Calculated properties

Formula	System	Theory	Remark	Result
interstitial O near the interface of amorphous HfO2 on amorphous In3GaZn2O8	5.8 Å into the amorphous In3GaZn2O8 from interface 2, bonded to 1 O at charge +2, bonded to 1 Ga + 2 In + 1 Zn at charge -2	HISS	one site in one model; a metastable level in HSE06; includes a wider rearrangement of the stack; the defect moves or rebonds away from this site; not converged with the cell's size; the same calculation in HSE06 missed its lab check	ε(+2/+1) − E_VBM, a-In3GaZn2O8 2.07 eV
CH3O adsorbed on the Ni (111) facet	-	RPBE//rev-vdW-DF2	the same calculation in rev-vdW-DF2 missed its lab check	formation energy w.r.t. CH4(g) + H2O(g) + H2(g) 1.36 eV